Within PET-MAD-S 1.6 (machine-learned potential), CsLi2Sb in R-3m is found to have a ΔE_f of -0.71 eV per atom.
Lu2O2HF in R3m, No. 160 was studied in HSE, where its max. Γ phonon freq. (computed cell) equals 1048 cm^-1 and its mixing enthalpy with respect to R-3m LuOH and R-3m LuOF equals 13.54 meV per atom.